Computed values

r²SCAN + SOC gives C15H9F5N2O3 [P-1, triclinic] a valence spin splitting of 0.00 meV, a valence spin splitting coefficient α of 0.00 eV Å, a conduction spin splitting of 0.00 meV and a conduction spin splitting coefficient α of 0.00 eV Å.
r²SCAN + SOC gives C36H12F4N4 [P-1, triclinic] a valence spin splitting of 0.00 meV, a valence spin splitting coefficient α of 0.00 eV Å, a conduction spin splitting of 0.00 meV and a conduction spin splitting coefficient α of 0.00 eV Å.
r²SCAN + SOC predicts that Na2LiI3 (sodium lithium iodide) [Immm, orthorhombic] has a valence spin splitting of 0.00 meV, a valence spin splitting coefficient α of 0.00 eV Å, a conduction spin splitting of 0.00 meV and a conduction spin splitting coefficient α of 0.00 eV Å.
r²SCAN + SOC gives CeSc2WO8 (cerium scandium tungsten oxide) [Cmmm, orthorhombic] a valence spin splitting of 0.00 meV, a valence spin splitting coefficient α of 0.00 eV Å, a conduction spin splitting of 0.00 meV and a conduction spin splitting coefficient α of 0.00 eV Å.
r²SCAN + SOC predicts that C3HI2NS [P21/c, monoclinic] has a valence spin splitting of 0.00 meV, a valence spin splitting coefficient α of 0.00 eV Å, a conduction spin splitting of 0.00 meV and a conduction spin splitting coefficient α of 0.00 eV Å.
r²SCAN + SOC predicts that CsAgSrCl4 (cesium silver strontium chloride) [P21/m, monoclinic] has a valence spin splitting of 0.00 meV, a valence spin splitting coefficient α of 0.00 eV Å, a conduction spin splitting of 0.00 meV and a conduction spin splitting coefficient α of 0.00 eV Å.
r²SCAN + SOC predicts that S2I2O11 [Pna21, orthorhombic] has a valence spin splitting of 6 meV, a conduction spin splitting of 0.00 meV and a conduction spin splitting coefficient α of 0.08 eV Å.
r²SCAN + SOC predicts that KY(CN2)2 [Pbcn, orthorhombic] has a valence spin splitting of 0.00 meV, a valence spin splitting coefficient α of 0.00 eV Å, a conduction spin splitting of 0.00 meV and a conduction spin splitting coefficient α of 0.00 eV Å.